(2×1) oxygen-covered W(110) surface (½ ML in threefold sites), MoOCl4 adsorbed, 1.13 nm² cell / RPBE//r2SCAN+rVV10 (remark: not checked against measurements; a structure isn't fully relaxed; includes a rearrangement of the surface) / molecular adsorption energy (negative if bound): -0.16 eV
hydroxylated monoclinic ZrO2(-111), with 4.5 bridging OH per nm², reaction O-H* + Zr(NMe2)4 → O-Zr(NMe2)3* + HNMe2 (Zr(NMe2)4 = tetrakis(dimethylamido)zirconium) at a full inhibitor layer of butanethiol (bound by BuSH + OH* → C4H9S* + H2O; 3.0 per nm²), less one molecule per cell,, 1.33 nm² cell / HSE06-D3(BJ)//r2SCAN+rVV10 (remark: not checked against measurements; an unconfirmed saddle; other bonds change too) / transition-state energy (relative to the separated reactants): -1.29 eV / activation barrier (from the adsorbed state): 0.41 eV / shift of the transition-state energy by the inhibitor (inhibited less uninhibited surface, each at its best site): 1.51 eV
amorphous MoO3 with 4.1 OH per nm² (a model of molybdenum's native oxide), reaction O-H* + Ru(PhEt)(Et-chd) → O-Ru(Et-chd)(PhEt·H)* (Ru(PhEt)(Et-chd) = (1-ethyl-1,4-cyclohexadiene)(ethylbenzene)ruthenium), 1.46 nm² cell, gas at 10 Pa / transition-state theory on r2SCAN+rVV10 (remark: this method missed its lab check on sticking probabilities; a higher saddle may lie on the way; a lower path may exist; one patch of a glass that a learned potential made; the product can fall back, so it assumes a further step that takes 1 s; with estimated vibrations) / log10 of the net rate per site in s⁻¹, ignoring competing reactions (150 °C): -11.2 / log10 of the net rate per site in s⁻¹, ignoring competing reactions (250 °C): -9.2 / log10 of the net rate per site in s⁻¹, ignoring competing reactions (350 °C): -7.8 / log10 of the net rate per site in s⁻¹, ignoring competing reactions (450 °C): -7.1
O-covered TiN(111) (1 ML O in the sites the next N layer would occupy), 1/3 of the O carrying H, reaction O-H* + Mo(NtBu)2(NMe2)2 → O-Mo(NtBu)2(NMe2)* + HNMe2 (with further changes of bonds; Mo(NtBu)2(NMe2)2 = bis(tert-butylimido)bis(dimethylamido)molybdenum), 1.62 nm² cell, gas at 10 Pa / transition-state theory on rev-vdW-DF2//r2SCAN+rVV10 (remark: this method missed its lab check on sticking probabilities; an upper limit; no saddle was found) / log10 of the reaction probability per collision (250 °C): 0.0
hydroxylated monoclinic HfO2(-111), with 2.3 terminal OH and 2.3 bridging OH per nm², reaction Hf(NEtMe)4 → Hf(NEtMe)3* + NEtMe* (with further changes of bonds; Hf(NEtMe)4 = tetrakis(ethylmethylamido)hafnium), 1.31 nm² cell, gas at 10 Pa / transition-state theory on rev-vdW-DF2//r2SCAN+rVV10 (remark: this method missed its lab check on sticking probabilities; crowded by its periodic images; other bonds change too; the product can fall back, so it assumes a further step that takes 1 s; with estimated vibrations) / log10 of the net rate per site in s⁻¹, ignoring competing reactions (150 °C): 2.2 / log10 of the net rate per site in s⁻¹, ignoring competing reactions (250 °C): 0.0 / log10 of the net rate per site in s⁻¹, ignoring competing reactions (350 °C): -1.5 / log10 of the net rate per site in s⁻¹, ignoring competing reactions (450 °C): -3.5
clean (0001) surface of ruthenium, reaction C3H7O* + H2 → iPrOH + H* at a full inhibitor layer of isopropanol (bound by iPrOH → C3H7O* + ½ H2; 3.8 per nm²), 1.57 nm² cell, gas at 10 Pa / transition-state theory on rev-vdW-DF2//r2SCAN+rVV10 (remark: r2SCAN+rVV10 missed its lab check on layers' densities and losses) / Arrhenius activation energy of desorption of the gaseous product (250 °C): 0.47 eV / log10 of the rate constant of desorption of the gaseous product in s⁻¹ (250 °C): 12.4
β-Si3N4(0001) with 6.0 OH and 6.0 NH per nm², carrying the product of O-H* + MoCp2H2 → O-MoH(C5H5)2* + H2, reaction MoH(C5H5)2* + H2 → MoH2(C5H5)2* + H* (with that H on an atom that held the fragment, and then MoC10H12 leaves to the gas), 1.50 nm² cell / ωB97M-V//r2SCAN+rVV10 (remark: not checked against measurements; the slab has a lower form) / activation barrier (from the adsorbed state): 1.54 eV / transition-state energy (relative to the separated reactants): 1.45 eV / reaction energy (from the separated reactants to the adsorbed products): -0.41 eV / reaction energy (from the separated reactants to the separated products): 0.59 eV / desorption energy of the gaseous product: 1.00 eV
amorphous Al2O3 bearing 7.2 fluorine atoms per square nanometer, tricarbonyl(trimethylenemethane)ruthenium adsorbed on a full inhibitor layer of (dimethylamino)trimethylsilane (bound by SiMe3(NMe2) → SiMe3(NMe2)*; 0.9 per nm²), 1.11 nm² cell / HSE06-D3(BJ)//r2SCAN+rVV10 (remark: not checked against measurements; one patch of a glass that a learned potential made; the slab has a lower form) / molecular adsorption energy (negative if bound): -0.91 eV
amorphous WO3 with 4.1 OH/nm² (model of the native oxide on W), reaction Ru(chd)(CO)3 → C9H7O3Ru* + H* (by C-H scission; Ru(chd)(CO)3 = tricarbonyl(1,3-cyclohexadiene)ruthenium), 1.46 nm² cell / HSE06-D3(BJ)//r2SCAN+rVV10 (remark: not checked against measurements; one patch of a glass that a learned potential made; the product isn't quite the equation's) / reaction energy (from the separated reactants to the adsorbed products): 0.47 eV
disordered RuO2 layer on Ru(0001), with 3.8 OH per nm² (a model of ruthenium's native oxide), tricarbonyl(trimethylenemethane)ruthenium adsorbed on a full inhibitor layer of pyridine (bound by pyridine → pyridine*; 1.9 per nm²), less one molecule per cell,, 1.57 nm² cell / rev-vdW-DF2//r2SCAN+rVV10 (remark: not checked against measurements; its electronic state is in doubt; one patch of a glass that a learned potential made) / molecular adsorption energy (negative if bound): -0.85 eV
clean (111) surface of platinum, reaction MoCl5 → MoCl4* + Cl* at a full inhibitor layer of pyridine (bound by pyridine → C5H4N* + ½ H2; 4.2 per nm²), 1.67 nm² cell, gas at 10 Pa / transition-state theory on optB88-vdW//r2SCAN+rVV10 (remark: not checked against measurements; a product has no bond to the surface, and might desorb; each molecule is taken to wait as the bound ion; with estimated vibrations) / log10 of the reverse rate constant in s⁻¹ (400 °C): 9.9
2×1 reconstruction of Si(100) with one NH2 and one H coadsorbed on each dimer and NH2 at the same end of every dimer in a row, reaction N-H* + MoO2Cl2 → N-MoOCl2(OH)*, 1.18 nm² cell / optB88-vdW//r2SCAN+rVV10 (remark: r2SCAN+rVV10 missed its lab check on barriers; a spin crossing wasn't calculated; other bonds change too; the saddle may be that of another motion) / activation barrier (from the adsorbed state): 0.48 eV / transition-state energy (relative to the separated reactants): -0.74 eV / largest barrier from a minimum on the path itself: 1.38 eV
product state of O-H* + Ru(cymene)(chd) → O-Ru(cymene)(chd·H)* on amorphous SiO2 with 4.1 OH per nm², H2 adsorbed, 1.45 nm² cell / transition-state theory on r2SCAN+rVV10 (remark: not checked against measurements; one patch of a glass that a learned potential made; the precursor's own reaction is doubtful; the slab has a lower form) / Arrhenius activation energy of molecular desorption (250 °C): 0.05 eV / log10 of the prefactor of molecular desorption in s⁻¹ (250 °C): 12.1 / log10 of the rate constant of molecular desorption in s⁻¹ (150 °C): 11.5 / log10 of the rate constant of molecular desorption in s⁻¹ (250 °C): 11.6 / log10 of the rate constant of molecular desorption in s⁻¹ (350 °C): 11.6 / log10 of the rate constant of molecular desorption in s⁻¹ (450 °C): 11.7
wurtzite CoO(0001) with 5.7 bridging OH per nm² (a model of native cobalt oxide), reaction Mo(cht)(CO)3 → C10H7MoO3* + H* (by C-H scission, and then H2O leaves to the gas, taking the surface's OH with it; Mo(cht)(CO)3 = tricarbonyl(cycloheptatriene)molybdenum), 1.40 nm² cell / rev-vdW-DF2//r2SCAN+rVV10 (remark: not checked against measurements; this method nearly closes the oxide's gap) / reaction energy (from the separated reactants to the adsorbed products): -0.30 eV / reaction energy (from the separated reactants to the separated products): 0.48 eV / desorption energy of the gaseous product: 0.79 eV
(2×1) oxygen-covered Mo(110) surface (½ ML in threefold sites), reaction Hf(NMe2)4 → C8H23HfN4* + H* (by C-H scission, on the surface's metal atoms; Hf(NMe2)4 = tetrakis(dimethylamido)hafnium) at a full inhibitor layer of aniline (bound by aniline → C6H6N* + ½ H2; 3.9 per nm²), 1.82 nm² cell, gas at 10 Pa / transition-state theory on optB88-vdW//r2SCAN+rVV10 (remark: not checked against measurements; a product has no bond to the surface, and might desorb; assumes that the H is carried off; the inhibitors move aside, over an unknown barrier; with estimated vibrations) / log10 of the net rate per site in s⁻¹, ignoring competing reactions (150 °C): -15.8 / log10 of the net rate per site in s⁻¹, ignoring competing reactions (250 °C): -14.2 / log10 of the net rate per site in s⁻¹, ignoring competing reactions (350 °C): -13.1
clean (111) surface of copper, reaction [C5H7O2]* + Ru(PhEt)(Et-chd) → [C5H7O2]Ru(PhEt)* + Et-chd (Ru(PhEt)(Et-chd) = (1-ethyl-1,4-cyclohexadiene)(ethylbenzene)ruthenium) at a full inhibitor layer of acetylacetone (enol) (bound by Hacac → C5H7O2* + ½ H2; 2.7 per nm²), 1.48 nm² cell, gas at 10 Pa / transition-state theory on r2SCAN+rVV10 (remark: not checked against measurements; from a constrained structure, not a true saddle; the true top may be higher; with estimated vibrations) / Arrhenius activation energy of the reaction from the adsorbed state (250 °C): 1.79 eV / log10 of the prefactor of the reaction from the adsorbed state in s⁻¹ (250 °C): 15.9 / log10 of the rate constant of the reaction from the adsorbed state in s⁻¹ (250 °C): -1.4 / log10 of the reaction probability per collision (250 °C): -14.8